We ran WC on zincblende BeS (biaxial ε_∥ = +1.5%, (111) plane) and found that its strain energy E_s is 4.140 meV per atom, its direction-averaged in-plane stress σ_ip (positive for tension) is 3.279 GPa and its directional harmonic mean hole mass ⟨1/m_h*⟩⁻¹ is 0.477 m_0.

When Al2GaPAs2 [Imm2] (biaxial ε_∥ = -1%, (100) plane) is calculated with PET-OMat-S+D3(BJ) (machine-learned potential), the strain energy E_s is 2.069 meV per atom and the direction-averaged in-plane stress σ_ip (positive for tension) is -1.545 GPa.

When the potassium lanthanum tin oxide KLaSn2O6 [P4/mmm] (-2.4% [100] uniaxial strain) is calculated with PBEsol, the strain energy E_s is 6.838 meV per atom and the longitudinal stress in uniaxial tension (+) or compression (−) is -6.753 GPa.

We ran BEEF-vdW on AgCuHgSnTe4 [I-4] (+3% uniaxial strain along [100], other dimensions held) and found that its strain energy E_s is 4.157 meV per atom and its longitudinal stress in uniaxial tension (+) or compression (−) is 1.313 GPa.

When ε-TaN [P-62m] (+2% [1-100] uniaxial strain) is calculated with r2SCAN, the strain energy E_s is 6.195 meV per atom and the longitudinal stress in uniaxial tension (+) or compression (−) is 8.839 GPa.

When Fe5Al3 [Im-3m] (+2% biaxial strain in the (001) plane) is calculated with LDA, the strain energy E_s is 8.929 meV per atom and the direction-averaged in-plane stress σ_ip (positive for tension) is 6.410 GPa.

We ran PBEsol on ordered PbS0.5Te0.5 [R3m] (biaxially strained by +1% in the (0001) plane, cell otherwise fixed) and found that its strain energy E_s is 1.999 meV per atom and its direction-averaged in-plane stress σ_ip (positive for tension) is 1.111 GPa.

We ran PET-MAD-S 1.6 (machine-learned potential) on Ti4Zr2GeAs2 [Amm2] (biaxial ε_∥ = +3%, (001) plane) and found that its strain energy E_s is 19.64 meV per atom and its direction-averaged in-plane stress σ_ip (positive for tension) is 5.800 GPa.

When InTe-II (ε = +2% along [110], all other strain components zero) is calculated with PET-MAD-S 1.6 (machine-learned potential), the strain energy E_s is 1.956 meV per atom and the longitudinal stress in uniaxial tension (+) or compression (−) is 1.044 GPa.

We ran MACE-MPA-0 (machine-learned potential) on the lutetium fluoride LuF3 [Pm-3m] (+2.4% [001] uniaxial strain) and found that its strain energy E_s is 6.481 meV per atom and its longitudinal stress in uniaxial tension (+) or compression (−) is 4.367 GPa.

We ran MACE-MPA-0 (machine-learned potential) on ordered Si0.375Ge0.625 [R3m] (biaxially strained by +3% in the (0001) plane, cell otherwise fixed) and found that its strain energy E_s is 22.19 meV per atom and its direction-averaged in-plane stress σ_ip (positive for tension) is 4.946 GPa.

When NaSbS2 [C2/m] (biaxial ε_∥ = -1.5%, (001) plane) is calculated with r2SCAN (remark: doubtful), the strain energy E_s is 3.305 meV per atom.